DFT results

crystal	space group	case	method	result
lanthanum phosphide LaP5	P2_1/m	(001) slab	RPBE	RPBE-calculated adsorption energy E_ads for CO -0.35 eV
thallium palladium telluride TlPd2Te3	P-3m1	-	HSE06 hybrid DFT	computed Eg 0.00 eV